AlBr2Cl(ads) → AlBr2(ads) + Cl(ads) on Al3Sc(111) with mixed Al/Sc termination by optB88-vdW//rev-vdW-DF2 (remark: the same calculation in rev-vdW-DF2 missed its lab check) → barrier height from the adsorbed reactant to the transition state 0.21 eV, saddle-point energy with respect to the gaseous reactant -1.82 eV
Cd2 Ge2 Sr1 (space group I4/mmm), r2SCAN structure by DFT (r2SCAN) → average carrier speed at the Fermi level 6.44 ×10⁵ m/s
rhombohedral yttrium oxide fluoride (space group R-3m), indium incorporated on the yttrium sublattice by G₀W₀@r²SCAN + r²SCAN relaxation energies (remark: the host's gap may be too narrow; the carriers probably lie mostly on the host's atoms; not converged with the cell's size; not checked against measurements) → (0/2-) charge transition level above the VBM 5.44 eV
product complex for the gas-phase ligand-exchange reaction MoO2F2 + Zn(C2H5)2 → MoO2(C2H5)F + Zn(C2H5)F, singlet by PBE0-D3(BJ)//ωB97X-D3(BJ) (remark: not checked against measurements) → H(298 K) − ΣH(free reactants, 298 K) -87.3 kJ mol⁻¹
fluorinated α-Al2O3(0001), with 5.1 terminal F and 5.1 bridging F per nm², surface F atom (bonded to Al; level with the surface's top heavy atom; one of 7 alike) by r²SCAN on r²SCAN+rVV10 geometries → Q_Bader of F (ground state) -0.83 e, Bader charge of F with the core hole (hole charge included) 0.04 e
monoclinic HfO2(010) between W(110) electrodes, O atom (bonded to 3 Hf at 2.09 to 2.27 Å and 1 W at 2.15 Å; 2.1 Å into the monoclinic HfO2(010) from the electrode's outer plane) in a stack by PBEsol ΔSCF on r²SCAN geometries (remark: atoms' shifts narrowly missed their lab check; one small model of the interface; the shift's zero is unsure by a few tenths of an eV) → O 1s core-electron binding energy shift (ΔCEBE), zeroed at the mean 3 to 5.5 Å from the metal in the monoclinic HfO2(010) layer 0.38 eV, O 1s ΔBE (initial-state part, ref. mean BE in m-HfO2(010) at 3–5.5 Å from the metal) 0.71 eV, O 1s final-state shift in BE vs. the average 3–5.5 Å from the metal in m-HfO2(010) -0.33 eV
the aqueous cleavage of the Hf-O bond of Hf(OH)3-OZr(OH)3 (a cluster model of doped or mixed HfO2) by HCl, 3 further explicit waters, etchant at 1 mol/L, its parts already together, a path on which the metal first binds the new group by B3LYP-D4/C-PCM (remark: this method missed its lab check; the metal has fewer neighbors than in many solids, so may react far more easily than its film; the metal may hold too few waters; ωB97M-V's barriers on metals are below measured ones; forms with a further bridge, which can be much lower, were left out) → Gibbs free energy rise ΔG (25 °C, between the two barrier-defining points of ωB97M-V) 59.2 kJ mol⁻¹
hafnium zirconate (space group Pc), nitrogen incorporated on the oxygen sublattice, an ordered alloy, in its lowest form at each charge by hybrid DFT (HSE06) (remark: its two charges lie on unlike sites or axes; not checked against measurements) → defect level E(+1/-1) − Ev, hydrostatic strain with ΔV/V₀ = -1.5% 1.859 eV, defect level E(+1/-1) − Ev, hydrostatic strain with ΔV/V₀ = +1.5% 1.905 eV, thermodynamic transition level ε(+1/-1) relative to the valence band maximum under -2% biaxial strain in the (001) plane 1.860 eV, thermodynamic transition level ε(+1/-1) relative to the valence band maximum under +2% biaxial strain in the (001) plane 1.919 eV, (+1/-1) charge transition level above the VBM at -1% strain under uniaxial stress along [100] 1.879 eV, (+1/-1) charge transition level above the VBM at +1% strain under uniaxial stress along [100] 1.880 eV
Ru(0001) + 15.9 F/nm² (adsorbed on the bare surface), 0.76 nm² cell by r²SCAN+rVV10 (remark: from a provisional projection) → mean ICOHP of the intact Ru–Ru back bonds before modification, for surface Ru bonded to 3 F of the added atoms -1.57 eV, ⟨ICOHP⟩ of intact Ru–Ru backbonds, after modification, surface Ru with 3 added F -1.40 eV
reduced-density amorphous InGaZnO4 (ρ = 4.75 g cm⁻³), O atom (bonded to 2 In and 1 Ga; 3.31 Å from the defect) at interstitial H (charge +1; as a hydroxyl; nearest metals Zn at 2.6 Å, Zn at 2.6 Å and In at 3.1 Å) by LAK on r²SCAN geometries (remark: such values missed their lab check; a learned potential made the glass) → C_Q (e²qQ/h) of ¹⁷O 3.92 MHz
polar orthorhombic HfO2 (space group 29) with cation-site Y at 12.5% and compensating O vacancies on 3.12% of the O sublattice, (001) film at 0% biaxial strain, one quasi-random Hf28Y4O62 cell by DFT (LDA) (remark: not checked against measurements) → a-axis length 5.188 Å, b lattice parameter 5.016 Å, c-axis lattice constant 5.062 Å
isolated neutral P–Xe atom pair, lowest electronic state found, the interaction energy over the bare nuclei's repulsion by scalar-relativistic r²SCAN (remark: not checked against measurements) → screening function at r = 0.25 Å 0.182, screening function at r = 0.3 Å 0.146, screening function at r = 0.35 Å 0.116, screening function at r = 0.4 Å 0.0933, screening function at r = 0.45 Å 0.0763, screening function at r = 0.5 Å 0.0636
cubic boron nitride, nitrogen self-interstitial, in its lowest form at each charge by hybrid DFT (HSE06) (remark: not checked against measurements) → (+/0) charge transition level above the VBM 1.76 eV, pressure coefficient of the (+1/0) transition level relative to the valence band maximum 1 meV/GPa, pressure derivative of the (+1/0) level depth below the conduction-band minimum 2 meV/GPa
clean monoclinic HfO2(001) surface, O atom (bonded to Mo) of intact adsorbed MoO2Cl2, coverage 0.95 per nm² by r²SCAN on r²SCAN+rVV10 geometries (remark: the surface is metastable, as it has a lower form; partly dissociated, with a bond stretched by over 18%; at best metastable, as a reacted form is lower; a bond of the surface opens) → Q_Bader of O (ground state) -0.71 e, Bader charge of O with the core hole (hole charge included) -0.48 e, gain in QTAIM electron population of the adsorbate due to the core hole (exaggerates the charge transfer) 0.36
Si–Si bond cleavage in the silicon cluster model Si(SiH3)(OH)2-SiH3 by HF with HCl in aqueous solution, 3 further explicit waters, etchant at 1 mol/L, its parts already together, associative path by ωB97M-V/C-PCM//B3LYP-D4 (remark: this method missed its lab check) → ΔG‡ at 25 °C (maximum rise in G from the reactants or any prior minimum) 102.1 kJ mol⁻¹, decadic logarithm of the Eyring–Polanyi rate per bond in s⁻¹ at 25 °C with the pre-formed etchant complex at 1 mol dm⁻³ -5.1
HF on clean RuO2(110), coverage 0.85 per nm², reacted: split into F (on Ru) and H (on O), 1 F-H bond opened by rev-vdW-DF2 → shortest bond from adsorbate F to surface Ru 1.95 Å
bare TiN(100), reaction [C2H5S]* + Ru(tmm)(CO)3 → [C2H5S]Ru(tmm)(CO)2* + CO (Ru(tmm)(CO)3 = tricarbonyl(trimethylenemethane)ruthenium) at a full inhibitor layer of ethanethiol (bound by EtSH → C2H5S* + ½ H2; 5.0 per nm²), 1.78 nm² cell by rev-vdW-DF2//r²SCAN+rVV10 (remark: not checked against measurements; other bonds change too) → ΔE_rxn (separated reactants → adsorbed products) 1.24 eV, reaction energy including product desorption, relative to the separated reactants 1.03 eV
BiI3-type vanadium tribromide by rev-vdW-DF2 (remark: not checked against measurements; open d shells are described poorly without a U) → ΔEf (from solid V and Br₂ gas) -1.13 eV per atom
sinoite (disilicon dinitride oxide), pair made of a nitrogen monovacancy and aluminum incorporated on the silicon sublattice, charge +1, spin 1/2, about C1 symmetry, nucleus: Si with 1 O at 1.59 Å and 2 N at 1.69 Å, 3.12 Å from the atom with the most spin by PBEsol on HSE06 geometries (remark: this charge is never the stable one; not fully relaxed) → Voronoi spin population of the atom 0.255 electrons
hydrogen interstitial near the heterointerface of an amorphous HfO2 film on amorphous SiO2, 5.5 Å into the amorphous HfO2 from interface 2, bonded to 1 O at charge +2, bonded to 3 Hf at charge -1 by hybrid DFT (HSE06) (remark: one site in one model; a charge may be bound only by the small cell; this method missed its lab check) → isotropic O-17 hyperfine coupling constant of the atom with the largest spin density, charge state +2 -78.4 MHz
gas-phase reaction WF6 + B(OH)(OSiH3)2 → W(OB(OSiH3)2)F5 + HF, second reactant: a molecular model of boron's hydroxyl; surface modeled: silica by ωB97X-D3(BJ) → activation entropy ΔS‡ at 298 K and 1 bar for the singlet pathway from isolated reactants -173.1 J/(mol K), ZPE correction to the singlet barrier height measured from the isolated reactants -3.2 kJ mol⁻¹
intergranular diffusion of C along the Σ9 (221)[1-10] symmetric tilt boundary in fcc Rh by DFT-PBEsol (remark: the same calculation in r2SCAN missed its lab check) → activation enthalpy of diffusion in the [1-10] direction, including any defect formation enthalpy 0.44 eV, activation enthalpy of diffusion in the [11-4] direction, including any defect formation enthalpy 2.06 eV, activation energy in the easiest direction minus the bulk value -1.38 eV, activation energy in the easiest direction minus the bulk value, plus the segregation energy -2.03 eV
an isolated pair of neutral Be and Ga atoms, lowest electronic state found by scalar-relativistic r²SCAN → energy of the highest occupied orbital at an internuclear distance of 0.8 Å -5.46 eV, energy of the highest occupied orbital at an internuclear distance of 0.9 Å -5.46 eV, energy of the highest occupied orbital at an internuclear distance of 1 Å -5.43 eV, energy of the highest occupied orbital at an internuclear distance of 1.1 Å -5.43 eV, energy of the highest occupied orbital at an internuclear distance of 1.2 Å -5.46 eV, energy of the highest occupied orbital at an internuclear distance of 1.3 Å -5.53 eV
amorphous phase of MgAl2O4, reaction Mg-O + H2O → Mg-OH + H-O of one molecule with one Mg-O bond, at one 2.27 Å bond picked for a low transition state, with the attacked Mg bonded to 5 O, and the leaving O to 2 Al and 2 Mg at angles of 86°, 89° and 127° to the bond by r²SCAN+rVV10 (remark: barely checked against measurements; a learned potential made the glass; other bonds change too; probably about 0.2 eV too low, to judge by coupled cluster on molecules; the search is unsure in glasses with a metal) → reaction barrier measured from the free molecule and the empty glass -0.33 eV